First-principles data

We ran WC on the (100) surface of TiAgIn (space group C2/m) (14.3 Å film) and found that its magnetic moment per atom is 0.24 μB per atom.
We ran PBEsol+D4 on a (112̄0)-oriented surface of trigonal ULi₂N₂ (space group #164) (5.2 Å thick) and found that its magnetic moment per atom is 0.14 μB per atom.
We ran HSEsol on a nanosheet of monoclinic Co₂NbTe₃ (space group #11) (1 layer thick) and found that its magnetic moment per atom is 0.48 μB per atom.
When tetragonal Au₂Ti (space group #139) is calculated with vdW-DF2, the magnetic moment per atom is 0.16 μB per atom.
When tetragonal Pt₃Fe₂V (space group #123) is calculated with r2SCAN meta-GGA, the magnetic moment per atom is 1.12 μB per atom.
We ran r²SCAN+SOC on a (001)-oriented surface of orthorhombic NiRh₄ (space group #71) (6.6 Å thick) (remark: doubtful) and found that its magnetic moment per atom is 0.88 μB per atom.
We ran DFT (PBEsol) on tetragonal Cu₈USc₃Si₈ (space group #107) and found that its magnetic moment per atom is 0.10 μB per atom.
When the (10-10) surface of Fe2Co2PtNi (space group P-3m1) (10.5 Å film) is calculated with HSE06 hybrid DFT, the magnetic moment per atom is 1.94 μB per atom.
When a (0001)-oriented surface of hexagonal Co₃Rh (space group #194) (6.1 Å thick) is calculated with DFT (PBEsol) (remark: doubtful), the magnetic moment per atom is 1.48 μB per atom.
We ran HSE12 on a (100)-oriented surface of tetragonal GaCoMn (space group #107) (7.4 Å thick) and found that its magnetic moment per atom is 1.89 μB per atom.
We ran r2SCAN meta-GGA on tetragonal RhIr₂Fe (space group #119) and found that its magnetic moment per atom is 0.91 μB per atom.
We ran HSE06 hybrid DFT on a (001) film of FeRh2Al8 (about 11 Å thick (on the ordered crystal's own axes), with Ga for the outermost Al) and found that its magnetic moment per atom is 0.10 μB per atom.
We ran HSE06 hybrid DFT on a (101̄0)-oriented surface of hexagonal ZnMn₂C (space group #194) (4.9 Å thick) and found that its magnetic moment per atom is 1.78 μB per atom.
When the (001) surface of NdSbTe (space group P4/nmm) (9.2 Å film) is calculated with DFT (PBEsol), the magnetic moment per atom is 1.00 μB per atom.
We ran r2SCAN meta-GGA on Mn9SiGe2 (space group P-3m1) and found that its magnetic moment per atom is 2.31 μB per atom.
We ran r2SCAN meta-GGA on a (001)-cut slab of Zn₂Ti₃O (approximately 8 Å thick, indexed in the ordered unit cell, with Hf on the outermost Ti sites) and found that its magnetic moment per atom is 0.16 μB per atom.
We ran SCAN+rVV10 on tetragonal Co₄Ir (space group #87) and found that its magnetic moment per atom is 1.67 μB per atom.
We ran HSE12s on the (001) surface of V2MoGe6 (space group C222) (13.2 Å film) and found that its magnetic moment per atom is 0.51 μB per atom.
We ran optPBE-vdW on a (001)-oriented surface of monoclinic CuAg₂Co₂ (space group #12) (16.6 Å thick) and found that its magnetic moment per atom is 0.64 μB per atom.
When a (10-10) film of FePt2 (about 13 Å thick) is calculated with SOGGA, the magnetic moment per atom is 1.30 μB per atom.
When tetragonal Co₂Zr₃Mg (space group #123) is calculated with DFT-LDA, the magnetic moment per atom is 0.00 μB per atom.
When a (101̄0)-oriented surface of rhombohedral HfMnF₆ (space group #148) (6.7 Å thick) is calculated with HSE06 hybrid DFT, the magnetic moment per atom is 0.62 μB per atom.
When cubic CoK₂F₆ (space group #225) is calculated with WC, the magnetic moment per atom is 0.11 μB per atom.
When tetragonal RuBaO₄ (space group #88) is calculated with r2SCAN meta-GGA (remark: not the ground state), the magnetic moment per atom is 0.33 μB per atom.
When a (311)-oriented surface of L12 GaFe₃ (6.5 Å thick) is calculated with DFT (PBEsol), the magnetic moment per atom is 1.77 μB per atom.
When the (10-10) surface of MnFeAs (space group P-62m) (16.1 Å film) is calculated with HISS, the magnetic moment per atom is 2.16 μB per atom.
We ran HSE06 hybrid DFT on a (112̄0)-oriented surface of hexagonal CrTaB₄ (space group #191) (9.2 Å thick) (remark: doubtful: the result may owe much to the strain of another method's geometry) and found that its magnetic moment per atom is 0.31 μB per atom.
When orthorhombic GaFe₄W₂V (space group #47) is calculated with DFT (PBEsol), the magnetic moment per atom is 0.42 μB per atom.
We ran DFT (PBEsol) on a (112̄0)-oriented surface of rhombohedral AuPd₂V (space group #160) (5.5 Å thick) and found that its magnetic moment per atom is 0.08 μB per atom.
When rhombohedral NiCo₃ (space group #166) is calculated with OFR2, the magnetic moment per atom is 1.43 μB per atom.
When a (110)-oriented surface of cubic Rh₂MnSc (space group #225) (8.7 Å thick) is calculated with DFT (PBEsol), the magnetic moment per atom is 1.09 μB per atom.
When the (10-10) surface of ZrCrGe (space group P-62m) (11.7 Å film) is calculated with HSE06 hybrid DFT, the magnetic moment per atom is 0.94 μB per atom.